Simulation summary

1. Bi2Mg16O19 in Aem2: r2SCAN+U net moment 0.0 μB/atom
2. fergusonite LuNbO4 in C2/c: HSE06 net moment 0.0 μB/atom
3. Hg2SiTe4 in I-4: r2SCAN+rVV10 net moment 0.0 μB/atom
4. VFeRuAl in F-43m: r2SCAN net moment 0.0 μB/atom
5. NbGa3 in I4/mmm: r2SCAN net moment 0.0 μB/atom
6. PbBi$_{22}$TcAs$_8$Se$_{24}$ in P1, no. 1: r2SCAN+rVV10 net moment 0.0 μB/atom
7. YScMg$_6$ in P$\bar{4}$3m, no. 215: r2SCAN net moment 0.0 μB/atom
8. ordered WSe$_{0.5}$S$_{1.5}$ in Cmce, no. 64: r2SCAN net moment 0.0 μB/atom
9. Mg$_2$ZnO$_3$ in Cmcm, no. 63: HSE06 net moment 0.0 μB/atom
10. Co2WN3 in Cmc21: r2SCAN net moment 0.3 μB/atom
11. pyrochlore yttrium dititanate: HSE06 net moment 0.0 μB/atom
12. Lu$_5$MgAl$_5$SiO$_{18}$ in P2$_1$, no. 4: r2SCAN net moment 0.0 μB/atom
13. ScTi5N3 in C2/m: r2SCAN net moment 0.0 μB/atom
14. Au$_7$SnRuSb$_7$F$_{48}$ in P1, no. 1: r2SCAN+rVV10 (remark: the magnetic order is undecided) net moment 0.1 μB/atom
15. Ta7In2C6 in P-3m1: r2SCAN net moment 0.0 μB/atom
16. CoScCrO$_4$ in P4$_1$22, no. 91: r2SCAN net moment 0.0 μB/atom
17. MgVO$_2$ in R$\bar{3}$m, no. 166: r2SCAN+U+rVV10 net moment 0.0 μB/atom
18. MnIr$_3$PtGa$_3$ in I4$_1$/amd, no. 141: r2SCAN (remark: the magnetic order is undecided) net moment 0.0 μB/atom
19. PaGe in Pnma, no. 62: r2SCAN net moment 0.0 μB/atom
20. BiHf$_2$Ti$_9$O$_{24}$ in P2, no. 3: HSE06 net moment 0.0 μB/atom
21. CoTe$_3$ in R$\bar{3}$, no. 148: r2SCAN net moment 0.4 μB/atom
22. TiV$_2$MoO$_{10}$ in P2$_1$, no. 4: r2SCAN+rVV10 net moment 0.0 μB/atom
23. Ni(NO3)2 in R-3: r2SCAN+U+rVV10 (remark: the magnetic order is undecided) net moment 0.2 μB/atom
24. ZnAlPS in Pca2$_1$, no. 29: r2SCAN net moment 0.0 μB/atom
25. PtTe$_2$ (platinum ditelluride) in P2$_1$/c, no. 14: r2SCAN net moment 0.0 μB/atom
26. Y$_4$Cu$_{33}$ in P$\bar{3}$m1, no. 164: r2SCAN net moment 0.0 μB/atom
27. SrY$_3$Si$_8$CN$_{13}$ in P3, no. 143: r2SCAN0 net moment 0.0 μB/atom
28. ScPdAs in F$\bar{4}$3m, no. 216: r2SCAN net moment 0.0 μB/atom
29. Mo$_3$Al$_6$Si$_4$ in P6$_3$/mmc, no. 194: r2SCAN net moment 0.0 μB/atom
30. Ta$_{10}$Te$_5$Se$_{14}$ in R3, no. 146: r2SCAN+rVV10 (remark: the magnetic order is undecided) net moment 0.0 μB/atom
31. NaMg$_3$Pt$_2$Ga$_2$ in P3m1, no. 156: r2SCAN net moment 0.0 μB/atom
32. ordered Ba$_{0.5}$Sr$_{0.5}$O$_2$ in P4/mmm, no. 123: HSE06 net moment 0.0 μB/atom